Calculated properties

reaction Zr(CH3NCH2)(N(CH3)2)3* → Zr(N(CH3)2)3* + CH3NCH2* on Al-terminated D023-ZrAl3(110) by optB88-vdW//rev-vdW-DF2 (remark: the same calculation in rev-vdW-DF2 missed its lab check) → reaction barrier measured from the adsorbed reactant 0.93 eV
MoO2Cl2* → MoOCl2* + O* on H-precovered, Si-terminated tetragonal MoSi2(112) (7.3 H/nm²), lateral cell area: 1.24 nm² by r²SCAN+rVV10//rev-vdW-DF2 (remark: the same calculation in rev-vdW-DF2 missed its lab check on clean surfaces' barriers; the surface itself rearranges; the layer rearranges into a higher form than its reference, and a lower one may exist; an adsorbed state may be short-lived; it may split as it lands) → reaction barrier measured from the adsorbed reactant 0.78 eV
reaction Ru(acac)2(CO)2* → Ru(acac)(CO)2* + acac* on Al-terminated RuAl(100) precovered with 4.3 C2H5 per nm², 1.61 nm² cell, acac: acetylacetonate by optB88-vdW//rev-vdW-DF2 (remark: the same calculation in rev-vdW-DF2 missed its lab check on clean surfaces' barriers; only an estimate, as no saddle converged) → reaction barrier measured from the adsorbed reactant 0.57 eV
reaction Rh(EtCp)(CO)2* → Rh(EtCp)(CO)* + CO* on Rh(111) precovered with 10.2 O per nm², lateral cell area: 1.57 nm² by rev-vdW-DF2 (remark: this method missed its lab check on clean surfaces' barriers) → reaction barrier measured from the adsorbed reactant 0.25 eV, ETS − E(gas-phase reactant) -2.18 eV, change in transition-state energy from the clean surface, with both energies relative to the gas 1.16 eV
the reaction CH2N* → HCN* + H* on Pt(111) by r²SCAN+rVV10//rev-vdW-DF2 (remark: the same calculation in rev-vdW-DF2 missed its lab check) → reaction barrier measured from the adsorbed reactant 1.20 eV
decomposition of surface-bound Ru(cyclo-CH2CHCHCHCHCH)(CO)3 to adsorbed Ru(CO)3 and adsorbed cyclo-CH2CHCHCHCHCH on ruthenium (10-11) by optB88-vdW//rev-vdW-DF2 (remark: the same calculation in rev-vdW-DF2 missed its lab check; an adsorbate's ring lies on the surface, and has nearly left its metal; the barrier may be too low, as DFT didn't follow the whole path; the barrier may be far too high, as the path may not begin at the reactant's lowest pose) → reaction barrier measured from the adsorbed reactant 0.44 eV
surface dissociation step HN(CH3)2* + * → N(CH3)2* + H* on Co/Si-terminated CoSi2(110) by rev-vdW-DF2 (remark: this method missed its lab check) → reaction barrier measured from the adsorbed reactant 1.07 eV, ETS − E(gas-phase reactant) -0.18 eV
loss of one H atom from adsorbed CH3CHCH2N(CH3)CH3 to the surface, forming CH3N(CH3)CH2CHCH2* and H*, on Al-terminated Ni2Al3(10-11) by optB88-vdW//rev-vdW-DF2 (remark: the same calculation in rev-vdW-DF2 missed its lab check; the barrier may be too low, as DFT didn't follow the whole path) → reaction barrier measured from the adsorbed reactant 1.51 eV
H-transfer step from adsorbed CH2 to the Ir(100) surface, CH2* → CH* + H* by RPBE//rev-vdW-DF2 → reaction barrier measured from the adsorbed reactant 0.36 eV
loss of one H atom from adsorbed CH3O to the surface, forming HCHO* and H*, on Si-terminated Mo5Si3(110) by rev-vdW-DF2 (remark: this method missed its lab check) → reaction barrier measured from the adsorbed reactant 1.48 eV
CH3OH(a) → CH3(a) + OH(a) on Mo(110) precovered with 3.6 × 10¹⁴ PF3/cm², lateral cell area: 1.12 nm² by RPBE//rev-vdW-DF2 → reaction barrier measured from the adsorbed reactant 1.19 eV, reverse barrier height, Eb,rev, from products at infinite separation on the surface 3.02 eV, change in transition-state energy from the clean surface, with both energies relative to the gas -0.22 eV
reaction Ti(C6H6)* → Ti(cyclo[CCHCHCHCHCH])* + H* on Si/Ti-terminated C54-TiSi2(131) (axes a < b < c) by rev-vdW-DF2 (remark: this method missed its lab check) → reaction barrier measured from the adsorbed reactant 0.98 eV
reaction HI* → H* + I* on Ru/Si-terminated CsCl-type RuSi(110) precovered with 5.1 I per nm², lateral cell area: 0.97 nm² by RPBE//rev-vdW-DF2 (remark: the reactant is unbound in this method, so this means little) → reaction barrier measured from the adsorbed reactant 0.29 eV
the reaction CC(O)CHC(CF)O* → CC(O)CHC(C)O* + F* on Al/Cu-terminated η2-CuAl(001) (axes b < c < a) by RPBE//rev-vdW-DF2 (remark: the surface itself rearranges) → reaction barrier measured from the adsorbed reactant 0.10 eV
reaction TiCpCl3* → TiCpCl2* + Cl* on Al-terminated γ-TiAl(110) precovered with 6.6 H per nm², lateral cell area: 1.37 nm² by optB88-vdW//rev-vdW-DF2 (remark: the same calculation in rev-vdW-DF2 missed its lab check on clean surfaces' barriers; the layer rearranges into a lower form than its reference; counts from the reactant's rearranged layer; the top may be too high, as its layer is in a higher form than the reactant's) → reaction barrier measured from the adsorbed reactant 0.12 eV
the reaction Cu(P(CH3)3)(Cp)* → Cu(cyclo[CCHCHCHCH])(P(CH3)3)* + H* on Al-terminated θ-CuAl2(001) precovered with 21.9 Cu per nm², 1.83 nm² cell by optB88-vdW//rev-vdW-DF2 (remark: the same calculation in rev-vdW-DF2 missed its lab check on clean surfaces' barriers; an adsorbate's ring lies on the surface, and has nearly left its metal; it may split as it lands; the layer has a lower arrangement that the search missed; the surface itself rearranges; the layer is metastable) → reaction barrier measured from the adsorbed reactant 1.42 eV